transition-state theory on optB88-vdW//r2SCAN+rVV10 (no better than guessing on published processes) gives the initial uptake of (cyclopentadienyl)tris(dimethylamido)hafnium after the inhibitor butyl(dimethylamino)dimethylsilane (100 Pa; a full layer wherever it stays) on pristine W(110) compared to a-SiO<sub>2</sub> with a surface OH density of 4.1 per nm² (precursor pressure at the surface 10 Pa) (remark: r2SCAN+rVV10 missed its lab check on sticking probabilities; first steps on ideal surfaces, not a film's selectivity; one patch of a glass that a learned potential made; the slab has a lower form; this approach missed its lab check on selectivity; uptake on SiO2 is rough; uptake on W(110) is rough) a log10 of the W(110)/SiO<sub>2</sub> uptake rate ratio at 150 °C of -8.1, a log10 of the W(110)/SiO<sub>2</sub> uptake rate ratio at 250 °C of -7.1 and a log10 of the W(110)/SiO<sub>2</sub> uptake rate ratio at 350 °C of -6.4.